Calculated properties

rev-vdW-DF2 predicts that the band of the Hf-N stretch of NH bonded to Hf and N (mixed with the motion of the slab's own bonds; one mode per cell) at the reacting site after the step O-HfCl3* + Me2NNH2 → O-HfCl2(NHNMe2)* + HCl (earlier: HfCl4 binds at O-H and loses Cl as HCl) on α-cristobalite SiO2(101) surface with 4.9 single silanol groups per nm² (lateral cell size 1.6 nm²) (remark: the product may have lower forms) has a mean length of the bonds involved in the stretch of 2.004 Å.